Within ωB97M-V/SMD//B3LYP-D4, Si-F hydrolysis of Si(SiH3)3-F by H2O (halogen-etched Si cluster model, aqueous) (associative mechanism, in pure water, 2 extra water molecules treated explicitly) (remark: this method missed its lab check; the change with temperature is unreliable) is found to have a maximum Gibbs energy rise from the reactants or any minimum to a later transition state at 80 °C of 92.2 kJ mol⁻¹, a log10(k_Eyring/s⁻¹) per bond at 80 °C in pure water of -0.8, a maximum Gibbs energy rise from the reactants or any minimum to a later transition state at 160 °C of 107.5 kJ mol⁻¹ and a log10(k_Eyring/s⁻¹) per bond at 160 °C in pure water of 0.0.

Within ωB97M-V/SMD//B3LYP-D4, the aqueous cleavage of the Ge-Ge bond of Ge(OH)-Ge at a corner of a ten-atom cage cut from germanium and capped with H, as on a (111) face (a cluster model of germanium) by HF (1 M etchant, 3 more waters treated explicitly, associative channel) (remark: this method missed its lab check; the change with temperature is unreliable; rough, as its top isn't a saddle; ωB97M-V's barriers for Ge and SiGe are far above those from measured etch rates) is found to have a maximum Gibbs energy rise from the reactants or any minimum to a later transition state at 80 °C of 140.1 kJ mol⁻¹ and a per-bond log10 TST rate (rate in s⁻¹) for 1 M etchant at T = 80 °C of -7.9.

Si-Ge bond breaking by NH2O⁻(aq) in SiGe modeled as a SiH3-GeH3 cluster (1 M etchant, 3 more waters treated explicitly, associative channel) was studied in ωB97M-V/SMD//B3LYP-D4 (remark: this method missed its lab check; the change with temperature is unreliable; ωB97M-V's barriers for Ge and SiGe are far above those from measured etch rates), where its maximum Gibbs energy rise from the reactants or any minimum to a later transition state at 80 °C equals 52.8 kJ mol⁻¹ and its per-bond log10 TST rate (rate in s⁻¹) for 1 M etchant at T = 80 °C equals 5.1.

Within ωB97M-V/SMD//B3LYP-D4, the aqueous cleavage of the Si-H bond in SiH(NH2)2-H (cluster model of H-rich nitride or polysilazane) by HF2⁻ (1 M etchant, 3 more waters treated explicitly, associative channel) (remark: this method missed its lab check; the change with temperature is unreliable; probably overstates the barrier, as another protonated group would leave first) is found to have a maximum Gibbs energy rise from the reactants or any minimum to a later transition state at 80 °C of 89.6 kJ mol⁻¹ and a per-bond log10 TST rate (rate in s⁻¹) for 1 M etchant at T = 80 °C of -0.4.

Within ωB97M-V/SMD//B3LYP-D4, the aqueous oxidation of the In-As bond of In(OH)2(H2O)-AsH2 (a cluster model of InAs) by H2O2 with H3O⁺ (3 further explicit waters, etchant at 1 mol/L, its parts already together, multistep oxidation) (remark: this method missed its lab check; the change with temperature is unreliable; B3LYP-D4 and ωB97M-V disagree, so the saddle may be misplaced; probably too high, as this functional overestimates saddles with a long O-O bond; the metal has fewer neighbors than in many solids, so may react far more easily than its film; the metal may hold too few waters; ωB97M-V's barriers on metals are below measured ones) is found to have a maximum Gibbs energy rise from the reactants or any minimum to a later transition state at 80 °C of 107.6 kJ mol⁻¹ and a decadic logarithm of the Eyring–Polanyi rate per bond in s⁻¹ at 80 °C with the pre-formed etchant complex at 1 mol dm⁻³ of -3.0.

the aqueous cleavage of the Si-N bond of Si(NHSiH3)(NH2)2-NHSiH3 (a cluster model of silicon nitride) by H2PO4⁻ (3 further explicit waters, etchant at 1 mol/L, associative path) was studied in ωB97M-V/SMD//B3LYP-D4 (remark: this method missed its lab check; the change with temperature is unreliable; ωB97M-V's Si-N barriers are far below those from measured etch rates), where its maximum Gibbs energy rise from the reactants or any minimum to a later transition state at 80 °C equals 44.0 kJ mol⁻¹, its per-bond log10 TST rate (rate in s⁻¹) for 1 M etchant at T = 80 °C equals 6.4, its maximum Gibbs energy rise from the reactants or any minimum to a later transition state at 160 °C equals 60.9 kJ mol⁻¹ and its per-bond log10 TST rate (rate in s⁻¹) for 1 M etchant at T = 160 °C equals 5.6.

ring Si(OH)2O(SiH2O) (cluster model of strained SiO2), Si-O bond of Si(OH)2-O, hydrolysis in water assisted by NH3 (1 M etchant, 3 more waters treated explicitly, associative channel) was studied in ωB97M-V/SMD//B3LYP-D4 (remark: this method missed its lab check; the change with temperature is unreliable), where its maximum Gibbs energy rise from the reactants or any minimum to a later transition state at 80 °C equals 33.1 kJ mol⁻¹ and its per-bond log10 TST rate (rate in s⁻¹) for 1 M etchant at T = 80 °C equals 8.0.

Within ωB97M-V/SMD//B3LYP-D4, the aqueous cleavage of the Si-O bond of SiF-O at a corner of the prism Si6O9, on the edge between its two triangles, whose other corners bear H (a cluster model of SiO2) by F⁻ (3 further explicit waters, etchant at 1 mol/L, associative path) (remark: this method missed its lab check; the change with temperature is unreliable) is found to have a maximum Gibbs energy rise from the reactants or any minimum to a later transition state at 80 °C of 61.7 kJ mol⁻¹ and a per-bond log10 TST rate (rate in s⁻¹) for 1 M etchant at T = 80 °C of 3.7.

Within ωB97M-V/SMD//B3LYP-D4, hydrolysis of Si(OH)3–N(CH3)2 (a cluster mimicking SiCN) at the Si–N bond promoted by H3PO4(aq) (1 M etchant, 3 more waters treated explicitly, associative channel) (remark: this method missed its lab check; the change with temperature is unreliable; ωB97M-V's Si-N barriers are far below those from measured etch rates) is found to have a maximum Gibbs energy rise from the reactants or any minimum to a later transition state at 80 °C of 17.7 kJ mol⁻¹, a per-bond log10 TST rate (rate in s⁻¹) for 1 M etchant at T = 80 °C of 10.3, a maximum Gibbs energy rise from the reactants or any minimum to a later transition state at 160 °C of 23.9 kJ mol⁻¹ and a per-bond log10 TST rate (rate in s⁻¹) for 1 M etchant at T = 160 °C of 10.1.

Within ωB97M-V/SMD//B3LYP-D4, the aqueous cleavage of the Si-O bond of Si(OH)3-OAs(OH)2 (a cluster model of arsenic-doped oxide) by H2F3⁻ (3 further explicit waters, etchant at 1 mol/L, associative path) (remark: this method missed its lab check; the change with temperature is unreliable) is found to have a maximum Gibbs energy rise from the reactants or any minimum to a later transition state at 80 °C of 63.6 kJ mol⁻¹ and a per-bond log10 TST rate (rate in s⁻¹) for 1 M etchant at T = 80 °C of 3.5.

Si–Ge oxidation by H2O2(aq) in SiGe modeled as the SiH2(GeH3)-GeH3 cluster (extra explicit H2O: 6, etchant: 1 mol/L, reaction type: multistep oxidation) was studied in ωB97M-V/SMD//B3LYP-D4 (remark: this method missed its lab check; the change with temperature is unreliable; ωB97M-V's barriers for Ge and SiGe are far above those from measured etch rates), where its maximum Gibbs energy rise from the reactants or any minimum to a later transition state at 80 °C equals 135.0 kJ mol⁻¹ and its per-bond log10 TST rate (rate in s⁻¹) for 1 M etchant at T = 80 °C equals -7.1.

Within ωB97M-V/SMD//B3LYP-D4, aqueous Al-N scission with HCl as the etching species (AlF2(H2O)-NHAl(OH)2(H2O) cluster for AlN) (microsolvated by 3 additional H2O, c(preassociated etchant) = 1 mol/L, entering ligand first adds to the metal center) (remark: this method missed its lab check; the change with temperature is unreliable; the metal has fewer neighbors than in many solids, so may react far more easily than its film; the metal may hold too few waters; ωB97M-V's barriers on metals are below measured ones; forms with a further bridge, which can be much lower, were left out) is found to have a maximum Gibbs energy rise from the reactants or any minimum to a later transition state at 80 °C of 73.4 kJ mol⁻¹ and a decadic logarithm of the Eyring–Polanyi rate per bond in s⁻¹ at 80 °C with the pre-formed etchant complex at 1 mol dm⁻³ of 2.0.